At the PET-MAD-S 1.6 (machine-learned potential) level, SnSi4CGe4 in R3m (at 2 GPa) shows a V/N of 19.9 A^3/atom.

At the PET-MAD-S 1.6 (machine-learned potential) level, Ge2ZrSnO6 in R3m (at 6 GPa) shows a V/N of 13.4 A^3/atom.

According to rSCAN, Zr2N in P42/mnm (remark: doubtful: it includes the strain energy of another functional's geometry) has an E_f of -1.43 eV/atom.

According to LAK, TaTiSi2 in Cmmm (on the lattice of ZrTiSi2) (remark: doubtful) has an average v_F of 4.350 10⁵ m/s.

At the CHGNet 0.3.0 (machine-learned potential) level, KLaZr2O6 in Pmma (-1.5% biaxial strain in the (001) plane) shows a V/N of 14.2 A^3/atom.

According to DFT-PBE, La3AlC in Pm-3m (-1.5% biaxial strain in the (001) plane) has an elastic strain energy of 4.942 meV per atom and a direction-averaged in-plane stress σ_ip (positive for tension) of -1.913 GPa.

According to DFT-PBE, monoclinic WO3 in P21/c (uniaxial strain ∥ [001]: +1.6%, transverse dimensions constant) (remark: doubtful: a control may not isolate what it is meant to, or may not be quite as described) has a mean NN distance of 1.819 Å, a shortest O–neighbor distance in the first coordination shell of 1.776 Å and a distance from O to its farthest first-shell neighbor of 1.918 Å.

At the DFT-PBEsol level, Pb10S9Se in C2/m shows an E_f of -0.55 eV/atom.